At the r2SCAN+rVV10 level, the etch step (*O)2SiF2 + CHF3(g) → (*O)SiF3 + *OCHF2 (CHF3 breaking the Si-O back bond) on SiO₂(0001) (α-quartz, 9.7 geminal SiOH/nm²) (computational cell spanning 1.44 nm² in the surface plane) shows a slab valence band maximum (VBM) including surface states, relative to vacuum, before reaction of -8.17 eV, an energy of the lowest unoccupied state of the initial slab, referenced to vacuum of -1.95 eV and a change in surface-normal dipole per cell at the TS vs. the pre-reaction surface (outward positive) of 0.25 e Å. According to HSE06//r2SCAN+rVV10, mixed H/Br-terminated Si(100)-(2×1), made from the one-H-per-dimer-atom surface by replacing 5.1 H per nm² with Br (simulation cell with a 1.18 nm² cross-section parallel to the surface) (remark: r2SCAN+rVV10 missed its lab check on level shifts) has an Ev of the slab relative to E_vac of -6.21 eV and a LUMO energy of the slab with respect to the vacuum level of -4.44 eV.